Computed values

wurtzite Al0.75Sc0.25N with Hf on 2.08% of the cation sites and C on 2.08% of the anion sites (stress-free, one quasi-random Al35Sc12HfCN47 cell, uniform polarization reversal through the layered hexagonal structure) was studied in r2SCAN+rVV10 (remark: this method missed its lab check; real films switch at far lower fields), where its intrinsic coercive field from the maximum slope of the switching path, forward equals 15.3 MV/cm and its intrinsic Ec from the steepest slope of the path (backward) equals 15.8 MV/cm. polar orthorhombic HfO2 whose cation sites are 6.25% Y and 6.25% Gd, with 3.12% of the O sites vacant to compensate (stress-free, one quasi-random Hf28Y2Gd2O62 cell, uniform polarization reversal through the tetragonal structure) was studied in r2SCAN meta-GGA (remark: the same calculation in r2SCAN+rVV10 missed its lab check; real films switch at far lower fields), where its intrinsic coercive field from the maximum slope of the switching path, forward equals 10.2 MV/cm and its intrinsic Ec from the steepest slope of the path (backward) equals 3.3 MV/cm. polar orthorhombic HfO2 (space group Pca2_1) with 6.25% of the cations replaced by Sr and 12.5% by Ta (stress-free, one quasi-random Hf26Ta4Sr2O64 cell, uniform polarization reversal through the tetragonal structure) was studied in r2SCAN+rVV10 (remark: this method missed its lab check; real films switch at far lower fields), where its intrinsic coercive field from the maximum slope of the switching path, forward equals 11.9 MV/cm and its intrinsic Ec from the steepest slope of the path (backward) equals 16.0 MV/cm. Within r2SCAN+rVV10, Sc-doped polar orthorhombic HfO2 (Pca2₁) with Sc on 6.25% of cation sites and charge-compensating vacancies on 1.56% of O sites ((111) film at +3% biaxial strain, one quasi-random Hf30Sc2O63 cell, uniform polarization reversal through the tetragonal structure) (remark: this method missed its lab check; the tetragonal structure is distorted; real films switch at far lower fields) is found to have an intrinsic coercive field from the maximum slope of the switching path, forward of 16.9 MV/cm and an intrinsic Ec from the steepest slope of the path (backward) of 18.8 MV/cm. Ce-doped polar orthorhombic ZrO2 (Pca2₁) with Ce on 12.5% of cation sites ((111) film at +2% biaxial strain, one quasi-random Zr28Ce4O64 cell, uniform polarization reversal with oxygen crossing the cation planes, through Pbcm) was studied in DFT-LDA (remark: the same calculation in r2SCAN+rVV10 missed its lab check; real films switch at far lower fields), where its intrinsic coercive field from the maximum slope of the switching path, forward equals 15.2 MV/cm and its intrinsic Ec from the steepest slope of the path (backward) equals 15.5 MV/cm. Within r2SCAN meta-GGA, Er-doped polar orthorhombic HfO2 (Pca2₁) with Er on 6.25% of cation sites and charge-compensating vacancies on 1.56% of O sites ((001) film at 0% biaxial strain, one quasi-random Hf30Er2O63 cell, uniform polarization reversal through the tetragonal structure) (remark: the same calculation in r2SCAN+rVV10 missed its lab check; the tetragonal structure is no minimum here, so the path may pass by others; real films switch at far lower fields) is found to have an intrinsic coercive field from the maximum slope of the switching path, forward of 14.6 MV/cm and an intrinsic Ec from the steepest slope of the path (backward) of 12.9 MV/cm. In-doped wurtzite GaN with In on 16.7% of cation sites ((0001) film at +3% biaxial strain, one quasi-random Ga40In8N48 cell, uniform polarization reversal through the layered hexagonal structure) was studied in DFT (PBEsol) (remark: the same calculation in r2SCAN+rVV10 missed its lab check; real films switch at far lower fields), where its intrinsic coercive field from the maximum slope of the switching path, forward equals 31.8 MV/cm and its intrinsic Ec from the steepest slope of the path (backward) equals 31.7 MV/cm. wz-AlN with Zr and compensating vacancies on 6.25% and 2.08% of the cation lattice sites, respectively ((0001) film at +3% biaxial strain, one quasi-random Al44Zr3N48 cell, uniform polarization reversal through the layered hexagonal structure) was studied in r2SCAN meta-GGA (remark: the same calculation in r2SCAN+rVV10 missed its lab check; real films switch at far lower fields), where its intrinsic coercive field from the maximum slope of the switching path, forward equals 17.9 MV/cm and its intrinsic Ec from the steepest slope of the path (backward) equals 18.0 MV/cm.